RPBE gives a (11-20)-oriented surface of Mo2N (space group R-3m, rhombohedral) (4.3 Å thick) a density of states N(E) averaged over approximately EF ± 0.2 eV of 0.804 states/eV per atom. r2SCAN meta-GGA gives a neutral sulfur vacancy (site 5 of 8) in a sheet of BiIr2NbS8 (supercell size: 36 atoms) (remark: doubtful) an ionization energy of 5.87 eV. GGA-PBEsol gives the (001) surface of PdNi5 (space group P2/m) (12.2 Å film) a total magnetic moment per atom of 0.62 Bohr magnetons per atom. HSE06+D3(BJ) gives a neutral Al vacancy in InAlPSb (space group Pmm2) (32-atom cell) a cell spin magnetic moment of 1 μB and a largest single-site spin moment (m_max) of 0.155 μB. In the lab, SnS2 (P-3m1) shows an electron affinity of 4.24 eV. GGA-PBE predicts that a two-dimensional (2D) nanosheet of 2H-SnS2 (number of layers: 3) has a conduction band minimum below the vacuum level of 5.24 eV. GGA-PBE gives neutral lithium in an interstitial position in Al5PAs3Sb (space group Cm, monoclinic) (supercell size: 30 atoms) a computed largest Eg near the Fermi energy of 0.596 eV and a computed electronic gap between occupied and empty levels of 0.000 eV. PW91 gives the (001) surface of OsO2 (space group P42/mnm) (6.4 Å film) a computed band-gap energy of 0.00 eV. GGA-PBE predicts that a (0001)-oriented surface of YGa3 (space group P63/mmc, hexagonal) (4.5 Å thick) (remark: doubtful: it includes the strain energy of another functional's geometry) has a surface energy per unit area of 0.83 J/m2.